cubic Rb$_2$LiGaF$_6$ (space group Fm-3m), keeping the K$_2$LiGaF$_6$ lattice
functional: PET-MAD-S 1.6 (machine-learned potential)
polycrystalline shear modulus in the Voigt-Reuss-Hill approximation: 34.94 GPa
VRH Young's modulus: 91.02 GPa
second-order elastic constant C$_{11}$: 102.6 GPa
second-order elastic constant C$_{12}$: 63.94 GPa
second-order elastic constant C$_{44}$: 51.92 GPa
Hill-averaged Poisson ratio: 0.302

Cs2LiBiCl6 (space group Fm-3m)
functional: r2SCAN meta-GGA
polycrystalline shear modulus in the Voigt-Reuss-Hill approximation: 12.13 GPa
VRH Young's modulus: 30.97 GPa
second-order elastic constant C$_{11}$: 37.81 GPa
second-order elastic constant C$_{12}$: 15.72 GPa
second-order elastic constant C$_{44}$: 12.92 GPa

tetragonal Ti$_2$SiGeO$_8$ (space group I-4m2)
functional: SevenNet-l3i5+D3(BJ) (machine-learned potential)
polycrystalline shear modulus in the Voigt-Reuss-Hill approximation: 80.42 GPa
VRH Young's modulus: 217.6 GPa
second-order elastic constant C$_{11}$: 369.4 GPa
second-order elastic constant C$_{12}$: 162.3 GPa
second-order elastic constant C$_{13}$: 177.8 GPa
second-order elastic constant C$_{33}$: 460.6 GPa

Mn2Ni4SiGe (space group P4/mmm)
functional: SevenNet-0 (machine-learned potential)
polycrystalline shear modulus in the Voigt-Reuss-Hill approximation: 35.74 GPa
VRH Young's modulus: 99.08 GPa
second-order elastic constant C$_{11}$: 183.4 GPa
second-order elastic constant C$_{12}$: 109.5 GPa
second-order elastic constant C$_{13}$: 135.3 GPa
second-order elastic constant C$_{33}$: 183.8 GPa

tetragonal CaPd$_5$AlGa (space group I4mm)
functional: PET-OMat-S (machine-learned potential)
polycrystalline shear modulus in the Voigt-Reuss-Hill approximation: 44.75 GPa
VRH Young's modulus: 118.2 GPa
second-order elastic constant C$_{11}$: 165.8 GPa
second-order elastic constant C$_{12}$: 76.87 GPa
second-order elastic constant C$_{13}$: 89.47 GPa
second-order elastic constant C$_{33}$: 146.7 GPa

tetragonal Ba$_2$CoOsO$_6$ (space group I4/mmm), keeping the Sr$_2$CoOsO$_6$ lattice
functional: MACE-MPA-0 (machine-learned potential)
polycrystalline shear modulus in the Voigt-Reuss-Hill approximation: 56.77 GPa
VRH Young's modulus: 151.9 GPa
Hill-averaged Poisson ratio: 0.338
polycrystalline longitudinal sound velocity: 5.370 km s⁻¹
polycrystalline transverse sound velocity: 2.654 km s⁻¹
Debye temperature (elastic): 379.5 K

trigonal RbInBiH (space group P3m1), keeping the CsInBiH lattice
functional: rev-vdW-DF2
polycrystalline shear modulus in the Voigt-Reuss-Hill approximation: 9.64 GPa
VRH Young's modulus: 23.65 GPa
second-order elastic constant C$_{11}$: 39.94 GPa
second-order elastic constant C$_{12}$: 13.67 GPa
second-order elastic constant C$_{13}$: 5.92 GPa
second-order elastic constant C$_{33}$: 15.76 GPa

tetragonal Ti$_2$IrGe$_2$ (space group P4/mbm)
functional: MACE-MPA-0 (machine-learned potential)
polycrystalline shear modulus in the Voigt-Reuss-Hill approximation: 86.15 GPa
VRH Young's modulus: 223.2 GPa
second-order elastic constant C$_{11}$: 294.7 GPa
second-order elastic constant C$_{12}$: 137.6 GPa
second-order elastic constant C$_{13}$: 137.2 GPa
second-order elastic constant C$_{33}$: 231.9 GPa

tetragonal CFN (space group I4mm)
functional: PET-MAD-S 1.6+D3(BJ) (machine-learned potential)
polycrystalline shear modulus in the Voigt-Reuss-Hill approximation: 3.01 GPa
VRH Young's modulus: 8.05 GPa
second-order elastic constant C$_{11}$: 10.54 GPa
second-order elastic constant C$_{12}$: 9.71 GPa
second-order elastic constant C$_{13}$: 1.42 GPa
second-order elastic constant C$_{33}$: 30.18 GPa

orthorhombic Fe$_3$PdPtNi$_7$ (space group Pmmm)
functional: SevenNet-0 (machine-learned potential)
polycrystalline shear modulus in the Voigt-Reuss-Hill approximation: 60.26 GPa
VRH Young's modulus: 161.7 GPa
Hill-averaged Poisson ratio: 0.341
polycrystalline longitudinal sound velocity: 4.918 km s⁻¹
polycrystalline transverse sound velocity: 2.413 km s⁻¹
Debye temperature (elastic): 354.7 K

monoclinic ThSnS$_3$ (space group P2$_1$/m)
functional: MACE-MPA-0 (machine-learned potential)
polycrystalline shear modulus in the Voigt-Reuss-Hill approximation: 26.94 GPa
VRH Young's modulus: 66.86 GPa
Hill-averaged Poisson ratio: 0.241
polycrystalline longitudinal sound velocity: 3.646 km s⁻¹
polycrystalline transverse sound velocity: 2.131 km s⁻¹
Debye temperature (elastic): 240.6 K

tetragonal Al$_4$AsSb$_3$ (space group I-42m)
functional: DFT (PBEsol)
polycrystalline shear modulus in the Voigt-Reuss-Hill approximation: 31.14 GPa
VRH Young's modulus: 79.25 GPa
second-order elastic constant C$_{11}$: 86.84 GPa
second-order elastic constant C$_{12}$: 43.67 GPa
second-order elastic constant C$_{13}$: 43.82 GPa

tetragonal Y$_4$ZrN$_5$ (space group I4/m)
functional: PET-MAD-S 1.6 (machine-learned potential)
polycrystalline shear modulus in the Voigt-Reuss-Hill approximation: 131.2 GPa
VRH Young's modulus: 309.8 GPa
second-order elastic constant C$_{11}$: 338.8 GPa
second-order elastic constant C$_{12}$: 73.79 GPa
second-order elastic constant C$_{13}$: 72.20 GPa
second-order elastic constant C$_{33}$: 339.5 GPa

HfSiS (space group P4/nmm)
functional: DFT (PBEsol)
polycrystalline shear modulus in the Voigt-Reuss-Hill approximation: 101.8 GPa
VRH Young's modulus: 248.6 GPa
second-order elastic constant C$_{11}$: 273.2 GPa
second-order elastic constant C$_{12}$: 91.03 GPa
second-order elastic constant C$_{13}$: 87.02 GPa
second-order elastic constant C$_{33}$: 262.5 GPa

orthorhombic NiPd$_3$Au$_3$Al (space group C222)
functional: EAM (force field)
remark: doubtful: it relaxed to a cell whose proportions differ from the given one's by over 8%
polycrystalline shear modulus in the Voigt-Reuss-Hill approximation: 39.60 GPa
VRH Young's modulus: 109.6 GPa
highest Γ-point phonon frequency of the simulation cell: 270.8 cm⁻¹
energy relative to the C2/c ordering: -2.059 meV per atom
Hill-averaged Poisson ratio: 0.384
polycrystalline longitudinal sound velocity: 3.961 km s⁻¹

cubic TiPt$_4$Cu (space group F-43m), keeping the TiCo$_4$Cu lattice
functional: MACE-MPA-0 (machine-learned potential)
polycrystalline shear modulus in the Voigt-Reuss-Hill approximation: 198.5 GPa
VRH Young's modulus: 550.5 GPa
second-order elastic constant C$_{11}$: 969.0 GPa
second-order elastic constant C$_{12}$: 728.9 GPa
second-order elastic constant C$_{44}$: 278.0 GPa
Hill-averaged Poisson ratio: 0.387